Computed values

Task: estimate the r2SCAN result for a (001) slab of ZnAs2 (P43212) (slab thickness = 19.3 Å).
Answer: IP 4.9 eV

Task: estimate the HSE06 result for a (11-20) slab of La2ZnVO6 (R-3) (slab thickness = 8.4 Å).
Answer: IP 5.7 eV

Q: What does rVV10 give for a 2D slab of YTeBr (Pmmn) (thickness of 2 layers)?
A: The IP is 5.6 eV.

Q: What does r²SCAN+D3(BJ) give for a sheet of NaTaOCl4 (C2/m) (1 layer)?
A: The IP is 8.2 eV.

Experiment gives ZnSe (phase not stated) an ionisation energy of 6.82 eV (photothreshold).
Q: What does r2SCAN give for a (11-20) slab of ZnSe (R3m) (slab thickness = 8.0 Å)?
A: The IP is 6.1 eV.

Q: What does rVV10 give for a 2D slab of ScOBr (Pmmn) (1-layer-thick film)?
A: The IP is 7.3 eV.

Q: What does HSE06 give for a (010) slab of Cs2TlAs (Amm2) (slab thickness = 8.4 Å)?
A: The IP is 2.5 eV.

Task: estimate the r²SCAN+D3(BJ)-ATM result for a (010) slab of Zr2N2O (C2/m) (slab thickness = 8.5 Å).
Answer: IP 4.7 eV

Task: estimate the r2SCAN result for a (010) slab of RaSrCdSb2 (Cmc21) (slab thickness = 9.4 Å).
Answer: IP 2.5 eV

Task: estimate the r2SCAN result for the (100) surface of BaCaTe4 (P4/nbm) (10.3 Å film).
Answer: IP 4.9 eV

Q: What does r2SCAN give for a (100) slab of CaTaNO2 (I4/mcm) (slab thickness = 5.4 Å)?
A: The IP is 5.2 eV.

Task: estimate the rVV10 result for a sheet of CaTlI3 (P21/m) (2 layers).
Answer: IP 5.9 eV

Q: What does PBEsol give for a (100) slab of AlBP2 (Pmn21) (slab thickness = 5.2 Å)?
A: The IP is 5.6 eV.

Q: What does PBEsol+D3 give for a (10-10) slab of BaTlSb (P63mc) (slab thickness = 12.6 Å)?
A: The IP is 3.2 eV.

Task: estimate the HSE06 result for a slab cut parallel to the (001) plane of NaP (about 10 Å thick, with cesium in place of the outermost sodium).
Answer: IP 1.5 eV

Task: estimate the HISS result for a (10-10) slab of Tl2MnSnCl6 (R-3) (slab thickness = 8.6 Å) (remark: not the ground state).
Answer: IP 7.0 eV

Q: What does HSE06 give for a 2D slab of MnCoSe2 (P-4m2) (thickness of 2 layers) (remark: doubtful)?
A: The IP is 5.7 eV.

Q: What does LDA give for a sheet of YGaI4 (C2/m) (2 layers)?
A: The IP is 5.5 eV.

Task: estimate the HSE06 result for a (100) slab of BaMgBiF (P4/nmm) (slab thickness = 7.0 Å).
Answer: IP 3.5 eV

Q: What does LDA give for a (010) slab of Pb4SnSTe4 (Cm) (slab thickness = 9.1 Å)?
A: The IP is 4.9 eV.

Task: estimate the PBEsol result for a (110) film of KNa2Sb (about 8 Å thick, with Li for the outermost Na).
Answer: IP 3.4 eV

Q: What does PBEsol give for a neutral O vacancy (1-fold site) in a sheet of CoTeMoO6 (36-atom cell) (remark: not the ground state; doubtful)?
A: The IP is 5.0 eV.

Q: What does N12 give for a (100) slab of RbTl2F7 (Cmmm) (slab thickness = 13.8 Å)?
A: The IP is 8.7 eV.

Q: What does r2SCAN give for a 2D slab of NaH2I (P21/m) (thickness of 3 layers)?
A: The IP is 6.2 eV.

Q: What does r2SCAN give for the (11-20) surface of CsCrVCl6 (P312) (6.2 Å film)?
A: The IP is 5.5 eV.

Q: What does r²SCAN+rVV10 give for the Ta_Sn defect in a sheet of SnTeS4 (1 in every 12 substituted)?
A: The IP is 5.6 eV.

Q: What does PBEsol give for a slab cut parallel to the (11-20) plane of SrAlSiH (slab thickness of about 8 Å)?
A: The IP is 4.1 eV.

Q: What does HSE12s give for a (010) slab of CsSnF2Br (Cm) (slab thickness = 7.1 Å)?
A: The IP is 6.3 eV.

Task: estimate the MS0 result for a (100) slab of Ga3PAs2 (C2) (slab thickness = 5.9 Å).
Answer: IP 5.3 eV

Q: What does LDA give for a (11-20) slab of In2Ga2AsSb3 (P3m1) (slab thickness = 4.4 Å)?
A: The IP is 5.3 eV.

Task: estimate the PBEsol+D3(BJ) result for a 2D slab of In6Ga2TeSe7 (Cm) (1-layer-thick film) (remark: doubtful).
Answer: IP 5.6 eV

Q: What does HSE06 give for a (100) slab of LaAgO (P4/nmm) (slab thickness = 8.0 Å)?
A: The IP is 2.5 eV.